Simulation summary

formula & case & functional & remark & result \\
\hline
Mo(110) surface reaction step Al(CH$_{3}$)$_{3}$(s) + MoO$_{2}$F$_{2}$(s) → Al(CH$_{3}$)$_{3}$F(s) + MoO$_{2}$F(s), with (s) denoting an adsorbed surface species & - & r2SCAN+rVV10//rev-vdW-DF2 & this method puts whole depositions too far uphill & reaction energy with each species adsorbed separately -0.13 eV \\
amorphous SiO2 with 4.1 OH per nm² & reaction [C2H3O2]* + Ru(chd)(CO)3 → [C2H3O2]Ru(chd)(CO)2* + CO (Ru(chd)(CO)3 = tricarbonyl(1,3-cyclohexadiene)ruthenium) at a full inhibitor layer of acetic acid (bound by AcOH + OH* → C2H3O2* + H2O; 3.4 per nm²), less one molecule per cell,, 1.45 nm² cell & optB88-vdW//r2SCAN+rVV10 & not checked against measurements; one patch of a glass that a learned potential made; the slab has a lower form & energy of the adsorbed products relative to the separated reactants 0.42 eV; ΔE$_{rxn}$ (separated reactants → separated products) 0.75 eV \\